DFT results

Q: What does r2SCAN+SOC give for hexagonal BaSrMg12Zn8 (space group P-6m2, hexagonal)?
A: The E_mix (ref. BaMg6Zn4 and SrMg6Zn4, both P-6m2) is -0.228 meV atom⁻¹.